DFT results

amorphous InGaZnO4 cooled from the melt at 3 K/ps, O atom (bonded to 1 Ga and 2 Zn at 1.86 to 1.98 Å), defect-free, melt-quenched sample 7 by HSE06 on r²SCAN geometries (remark: such values missed their lab check; a learned potential made the glass) -> nuclear quadrupole coupling constant C_Q of ¹⁷O 4.66 MHz